- bare GaN(10-10), etch step *NH + HF(g) → F (on 1 Ga) + *NH-H (HF splitting its H-F bond; once the site has reacted with 1 HF), 0.99 nm² cell: HSE06-D3(BJ)//r²SCAN+rVV10 (remark: not checked against measurements; a higher saddle may lie on the way) E(TS) − E(adsorbed reactants) 0.97 eV, ETS (relative to separated reactants) -0.14 eV, reverse activation energy 1.19 eV
- Si(001) 2x1 (rest of the surface covered with Cl), reaction CH3* + H* → CH4(g) (recombinative desorption) at the two atoms of one dimer (Si-CH3 and Ge-H), slab area 2.36 nm² per cell: rev-vdW-DF2//r²SCAN+rVV10 (remark: r2SCAN+rVV10 missed its lab check on barriers; a higher saddle may lie on the way; other bonds change too; the surface rearranged as it relaxed) reaction barrier 2.22 eV, reverse barrier height measured from the adsorbed product state 1.03 eV
- amorphous SiO₂ with a methylated surface, used as a model of SiOCH, having 2.8 Si-CH₃ and 1.4 OH per square nanometer, reaction O-H* + RuO4 → O-RuO3(OH)*, simulation cell cross-section 1.45 nm²: ωB97M-V//r²SCAN+rVV10 (remark: r2SCAN+rVV10 missed its lab check on barriers; a lower, reacted state exists; one patch of a glass that a learned potential made; the slab may have a lower form) ETS − EIS, with the adsorbed state as initial state (IS) 1.58 eV
- W(110) (clean surface), reaction SiMe2(C2H4CF3)(NMe2) → C7H15F3NSi* + H* (by C-H scission; SiMe2(C2H4CF3)(NMe2) = (dimethylamino)dimethyl(3,3,3-trifluoropropyl)silane), simulation cell cross-section 1.13 nm²: RPBE//r²SCAN+rVV10 (remark: r2SCAN+rVV10 missed its lab check on barriers) ETS − EIS, with the adsorbed state as initial state (IS) 0.54 eV, apparent activation energy relative to the separated reactants 1.28 eV
- Si(111), with one H on each top Si atom, etch step (*Si)GeF3 + F(g) → *Si• + GeF4(g) (F• breaking the last Ge-Si back bond, from the Ge side), 1.15 nm² cell: rev-vdW-DF2//r²SCAN+rVV10 (remark: r2SCAN+rVV10 missed its lab check on barriers; a barrierless path may exist; a lower path may exist; its electronic state is in doubt; no saddle was found; semilocal DFT tends to lower or remove radicals' barriers) reaction barrier with respect to the path's starting point 0.66 eV, Ea,overall (largest rise from any state to a later one, incl. desorption) 0.66 eV
- hydroxylated monoclinic HfO₂(1̄11) with 2.3×10¹⁴ cm⁻² terminal and 2.3×10¹⁴ cm⁻² bridging OH groups, reaction O-H* + O-Hf(C5H5)(NMe2)2* → (O)2Hf(C5H5)(NMe2)* + HNMe2 (later ligand exchange; following O-H* + HfCp(NMe2)3 → O-Hf(C5H5)(NMe2)2* + HNMe2; the grafted Hf is bonded to two O of the surface), periodic surface cell, 1.31 nm²: HSE06-D3(BJ)//r²SCAN+rVV10 (remark: r2SCAN+rVV10 missed its lab check on barriers; a higher saddle may lie on the way) ΔE‡ 0.93 eV, reverse reaction barrier relative to the adsorbed product state 0.54 eV, Ea,overall incl. desorption (largest energy increase from any state to a later one) 0.98 eV
- fluorinated β-Ga2O3(010), with 11.6 F per nm², ligand transfer F* + Al(CH3)3 → CH3* + AlF(CH3)2, which hands CH3 to a top Ga atom (originally bonded to 3 F and 2 O; already with 2 CH3 in place of as many F; already 2.8 Å from its original site), 1.37 nm² cell: r²SCAN+rVV10 (remark: this method missed its lab check on barriers; a barrierless path may exist; a higher saddle may lie on the way; a lower path may exist; a surface atom is also pulled from its site; the surface is metastable, as it has a lower form) forward activation barrier starting from the adsorbed reactant 0.88 eV, ETS relative to the separated reactants -0.55 eV, activation energy of the reverse reaction, measured from the adsorbed products 0.94 eV
- fluorinated α-Al₂O₃(0001) with 15.3 F/nm², ligand transfer F* + Al(CH3)3 → CH3* + AlF(CH3)2, which hands CH3 to a top Al atom (originally bonded to 3 O and 3 F), 1.37 nm^2 surface supercell: rev-vdW-DF2//r²SCAN+rVV10 (remark: r2SCAN+rVV10 missed its lab check on barriers; a surface atom is also pulled from its site) forward activation barrier starting from the adsorbed reactant 1.39 eV, ETS relative to the separated reactants 1.04 eV, activation energy of the reverse reaction, measured from the adsorbed products 0.84 eV
- a-Si₃N₄ with 4.3 NH₂/nm² and 4.3 NH/nm², reaction N-H* + SiMe3(OMe) → N-SiMe3* + MeOH (SiMe3(OMe) = methoxytrimethylsilane), simulation cell cross-section 1.16 nm²: r²SCAN+rVV10 (remark: this method missed its lab check on barriers; a higher saddle may lie on the way; its edge-sharing tetrahedra may be unusually reactive; one patch of a glass that a learned potential made; the slab has a lower form) ETS − EIS, with the adsorbed state as initial state (IS) 1.42 eV, apparent activation energy relative to the separated reactants 0.70 eV
- (2×1)-O/Mo(110) with 1/2 ML of O at 3-fold sites, reaction ZnEt2 → ZnEt* + Et* (dissociative adsorption), periodic surface cell, 1.12 nm²: rev-vdW-DF2//r²SCAN+rVV10 (remark: r2SCAN+rVV10 missed its lab check on barriers) surface reaction barrier from the adsorbed reactant, E_act 0.02 eV, TS energy vs. separated reactants -0.95 eV, reverse activation energy 0.67 eV, energetic span δE, max(Ej − Ei) with state j after state i 0.02 eV
- AlN(0001) with three NH₂ and one NH₃ per four surface Al atoms, reaction Mo(cht)(CO)3 → Mo(cht)(CO)2* + CO (Mo(cht)(CO)3 = tricarbonyl(cycloheptatriene)molybdenum), simulation cell cross-section 1.00 nm²: rev-vdW-DF2//r²SCAN+rVV10 (remark: r2SCAN+rVV10 missed its lab check on barriers; the polar slab has an unscreened field) ETS − EIS, with the adsorbed state as initial state (IS) 1.78 eV, apparent activation energy relative to the separated reactants 1.18 eV
- amorphous Ta₂O₅ surface with an OH density of 4.7 nm⁻², reaction O-H* + RuCpEt(CO)2 → O-RuEt(CO)2* + CpH (RuCpEt(CO)2 = dicarbonyl(cyclopentadienyl)(ethyl)ruthenium), simulation cell cross-section 1.27 nm²: HSE06-D3(BJ)//r²SCAN+rVV10 (remark: r2SCAN+rVV10 missed its lab check on barriers; one patch of a glass that a learned potential made; the slab has a lower form) ETS − EIS, with the adsorbed state as initial state (IS) 1.61 eV, apparent activation energy relative to the separated reactants 0.28 eV